h-boron nitride, antisite nitrogen on the boron sublattice, at the measured lattice, charge +1, spin 1/2, about D3h symmetry, nucleus: B with 3 N at 1.45 Å, 3.63 Å from the atom with the most spin, mean of 6 alike by DD-PBE0 on HSE06 geometries => isotropic ¹¹B hyperfine coupling a 0.02 MHz, axial ¹¹B hyperfine coupling b (A∥ = a + 2b) 0.41 MHz, quadrupole coupling eQVzz/h of ¹¹B 3.73 MHz, net spin on the atom (in its Voronoi cell) 0.001 electrons